Computed values

Formula & Space group & System & Functional & Remark & Result \\
\hline
In$_{3}$Se$_{4}$ & #166 & atomically thin sheet, 1 monolayer & HSE06+D3(BJ) & doubtful & electron work function 5.05 eV \\
Ga$_{4}$Pd$_{3}$IrY$_{2}$ & #115 & - & HSE06 & - & D(E) averaged from about 0.4 eV below to about 0.4 eV above E$_{F}$ 0.432 states/eV per atom \\
RhCa$_{3}$Sr & #2 & - & MACE-MPA-0 (machine-learned potential) & - & lowest optical-branch frequency at the BZ center (negative for an imaginary mode) 29.11 cm⁻¹ \\
Ru2AlSi & P4/mmm & (110) surface, 8.3 Å film & HSE06 & - & electron work function 4.75 eV \\